Computed values

[HSE06] orthorhombic I, on the r2SCAN+rVV10 structure: computed band gap = 1.66 eV; vs expt.: band gap = 1.3 eV